First-principles data

| Formula | Symmetry | Case | Method | Remark | Substitution energy E_sub [eV] |
|---|---|---|---|---|---|
| laitakarite (Bi4Se3) | - | P substituting for Bi (P_Bi) (3-fold site), substituted fraction x = 1/16 | rVV10 | - | 0.31 |
| AlPtMo3Nb3 | R3, no. 146 | Hg substituting for Al (Hg_Al), substituted fraction x = 1/4 | PET-MAD-S 1.6 (machine-learned potential) | - | 2.13 |
| kesterite Cu2ZnGeS4 | I-4 | Ag substituting for Cu (site 1 of 2), 1 in 8 | r2SCAN | - | 0.61 |
| Ag3Y3Si2Ge | P31m, no. 157 | Sb substituting for Si (Sb_Si), substituted fraction x = 1/6 | HSE06 | doubtful: it includes the strain energy of another functional's geometry | -0.30 |
| Zn4Cu2Mg | I4/mmm, no. 139 | Ga substituting for Mg (Ga_Mg), substituted fraction x = 1/4 | HSE06 | doubtful: it includes the strain energy of another functional's geometry | 0.69 |
| ordered In0.5Al0.5P | Aem2, no. 39 | Cd substituting for In (Cd_In) (site 1 of 2), substituted fraction x = 1/8 | HSE06 | doubtful: it includes the strain energy of another functional's geometry | 1.48 |
| Nb3Ga2C | P4132 | W substituting for Nb, 1 in 12 | r²SCAN+D3(BJ) | - | 1.22 |
| BeP2 | C2/c | Cl substituting for Be (site 2 of 2), 1 in 8 | LDA | doubtful: it includes the strain energy of another functional's geometry | 2.47 |
| LaH6P3O12 | P3 | Si substituting for P, 1 in 9 | SevenNet-l3i5+D3(BJ) (machine-learned potential) | - | 0.17 |
| AlAgS2 | P3m1, no. 156 | Cr substituting for Ag (Cr_Ag), substituted fraction x = 1/9 | r2SCAN | - | 0.09 |
| Al4CoSc2Ge2 | I4/mmm, no. 139 | In substituting for Ge (In_Ge), substituted fraction x = 1/8 | vdW-DF3-opt1 | doubtful: it includes the strain energy of another functional's geometry | 1.05 |
| InSc4C2S | P-6m2, no. 187 | Si substituting for In (Si_In), substituted fraction x = 1/4 | r²SCAN+SOC | - | 0.52 |